DFT results

hybrid DFT (HSE06) run on Ni3Zn4 in P63/m, hexagonal, neutral Ni vacancy (V_Ni), 28 atoms per supercell finished: average DOS within approximately ±0.4 eV of the Fermi level = 0.338 states/eV per atom
optB88-vdW run on Ta3CrSe8 in P-6m2, Sb substituting for Ta (site 2 of 2), 1 in 9 (remark: not the ground state) finished: average DOS within approximately ±0.4 eV of the Fermi level = 0.609 states/eV per atom, spin polarisation in the vicinity of the Fermi level = 15.94 %, highest spin moment of any atom = 2.496 μB
HSE12s run on C4CrNbTa2 in R3m, rhombohedral, W-on-Nb substitution (W_Nb), 1 out of 4 finished: average DOS within approximately ±0.4 eV of the Fermi level = 0.227 states/eV per atom, spin polarisation in the vicinity of the Fermi level = -11.89 %, net magnetic moment of the simulation cell (spin only) = 10.13 μB, highest spin moment of any atom = 2.677 μB
DFT-LDA run on B12Zr in Fm-3m, cubic finished: average DOS within approximately ±0.4 eV of the Fermi level = 0.102 states/eV per atom
DFT (r2SCAN) run on hcp Co finished: average DOS within approximately ±0.4 eV of the Fermi level = 0.813 states/eV per atom, spin polarisation in the vicinity of the Fermi level = -68.15 %, highest spin moment of any atom = 1.738 μB; vs experimental value: ordered moment = 1.72 μB (for Co, 0 K, neutron diffraction)
DFT-LDA run on B11 AgTi, Ni-on-Ag substitution (Ni_Ag), 25% Ni-doped finished: average DOS within approximately ±0.4 eV of the Fermi level = 0.606 states/eV per atom
DFT (PBEsol) run on C2N3Ti2W3 in P3m1, trigonal, O-on-C substitution (O_C) (next to 6 W), 1 out of 8 finished: average DOS within approximately ±0.4 eV of the Fermi level = 0.481 states/eV per atom, net magnetic moment of the simulation cell (spin only) = 0.000 μB, highest spin moment of any atom = 0.000 μB
DFT (PBEsol) run on Nb5Si3 in Fmmm, orthorhombic, Li-on-Si substitution (Li_Si) (site 2 of 3), 1 out of 12 finished: average DOS within approximately ±0.4 eV of the Fermi level = 0.401 states/eV per atom
hybrid DFT (HSE06) run on CoFe2O9Sr3 in P-3m1, trigonal (remark: doubtful: the cells may be in different spin or electronic states, so their differences needn't come from the stated change) finished: average DOS within approximately ±0.4 eV of the Fermi level = 0.078 states/eV per atom, spin polarisation in the vicinity of the Fermi level = 84.95 %, highest spin moment of any atom = 3.461 μB
DFT-LDA run on BiIn5 in R32, rhombohedral, neutral O interstitial defect (O_i), 24 atoms per supercell (remark: doubtful: the cells may differ in a second way, such as a distortion that only some of them made, so their differences needn't come from the stated change) finished: average DOS within approximately ±0.4 eV of the Fermi level = 0.460 states/eV per atom
r²SCAN+rVV10 run on 6R-S2Ta finished: average DOS within approximately ±0.4 eV of the Fermi level = 0.503 states/eV per atom
HISS run on cubic Laves phase Pt2Pu finished: average DOS within approximately ±0.4 eV of the Fermi level = 0.741 states/eV per atom, spin polarisation in the vicinity of the Fermi level = 58.14 %, highest spin moment of any atom = 5.004 μB
DFT-LDA run on Ag4Au5Zn4 in P-1, triclinic, neutral Zn vacancy (V_Zn), 26 atoms per supercell finished: average DOS within approximately ±0.4 eV of the Fermi level = 0.299 states/eV per atom
hybrid DFT (HSE06) run on RuSeTeZr6 in P-6, hexagonal finished: average DOS within approximately ±0.4 eV of the Fermi level = 0.560 states/eV per atom, G_VRH = 66.72 GPa, VRH-averaged elastic modulus E = 170.5 GPa, highest phonon frequency at q = 0 for the cell used in the calculation = 231.8 cm-1, alloy formation enthalpy from the P-62m parent compounds Zr6RuTe2 and Zr6RuSe2 = 0.352 meV per atom, ν_VRH = 0.278
WC run on L12 GeNi3, Sn-on-Ge substitution (Sn_Ge), 1 out of 8 finished: average DOS within approximately ±0.4 eV of the Fermi level = 0.728 states/eV per atom
TM run on Pb3Zr5 in P63/mcm, hexagonal finished: average DOS within approximately ±0.4 eV of the Fermi level = 0.710 states/eV per atom
DFT (PBEsol) run on CoMnP6 in C2/m, monoclinic, neutral P vacancy (V_P) (site 2 of 4), 32 atoms per supercell finished: average DOS within approximately ±0.4 eV of the Fermi level = 0.454 states/eV per atom, spin polarisation in the vicinity of the Fermi level = -50.21 %, net magnetic moment of the simulation cell (spin only) = 4.676 μB, highest spin moment of any atom = 1.327 μB
DFT (PBEsol) run on CoV3 in Pm-3n, cubic, As-on-Co substitution (As_Co), 1 out of 8 (remark: doubtful: the average over energy may be far from the value at the Fermi level itself, and can even change the other way) finished: average DOS within approximately ±0.4 eV of the Fermi level = 1.041 states/eV per atom
DFT (PBEsol) run on In3Te3Y10 in P-62m, hexagonal, neutral Te vacancy (V_Te), 32 atoms per supercell finished: average DOS within approximately ±0.4 eV of the Fermi level = 0.913 states/eV per atom
DFT (r2SCAN) run on Ti3VGe4Si4 in C2, neutral Ge vacancy (next to 3 Ge, 2 Si, 2 Ti and 3 V), 36-atom cell finished: average DOS within approximately ±0.4 eV of the Fermi level = 0.413 states/eV per atom
MS2 run on B3Ru2 in P63/mmc, hexagonal, Y-on-Ru substitution (Y_Ru), 25% Y-doped finished: average DOS within approximately ±0.4 eV of the Fermi level = 0.259 states/eV per atom
DFT (r2SCAN) run on CaSnZn in F-43m, cubic, neutral Zn vacancy (V_Zn), 24 atoms per supercell finished: average DOS within approximately ±0.4 eV of the Fermi level = 0.250 states/eV per atom
hybrid DFT (HSE06) run on As4GeS3Y8 in R-3m, rhombohedral, neutral As on the S site (As_S), 32 atoms per supercell finished: average DOS within approximately ±0.4 eV of the Fermi level = 0.170 states/eV per atom
r²SCAN+rVV10 run on BiMo6Se8 in R-3, rhombohedral, W-on-Mo substitution (W_Mo), 1 out of 12 finished: average DOS within approximately ±0.4 eV of the Fermi level = 0.362 states/eV per atom